Calculated properties

formula, system, functional, remark, result
bare RuAl(110), "surface Ru atom (bonded to H, 6 Al and 4 Ru, and to C and Ru of the adsorbate; 0.2 Å above the adsorbate-free surface's top heavy atom) beside intact adsorbed (2,4-dimethylpentadienyl)(ethylcyclopentadienyl)ruthenium, coverage 1.00 per nm²", RPBE ΔSCF on r²SCAN+rVV10 geometries, "its lab check passed, but had no case like this; partly dissociated, with a bond stretched by over 18%; its calibration, in a metal, may not carry over", "binding energy of the Ru 3d5/2 photoemission line (zero at the Fermi level, calibrated using one measured line) 279.15 eV"
bare Ru(0001), "surface Ru atom (bonded to 9 Ru, and to N of the adsorbate; 0.1 Å above the adsorbate-free surface's top heavy atom) beside intact adsorbed Zr(NEtMe)4, coverage 0.63 per nm²", r²SCAN ΔSCF on r²SCAN+rVV10 geometries, "its lab check passed, but had no case like this", "binding energy of the Ru 3d5/2 photoemission line (zero at the Fermi level, calibrated using one measured line) 279.76 eV; Ru 3d5/2 binding energy shift relative to the substrate peak -0.24 eV; Ru 3d5/2 initial-state shift vs. the substrate line -0.23 eV; final-state contribution to the Ru 3d5/2 core-level shift relative to the substrate peak -0.01 eV"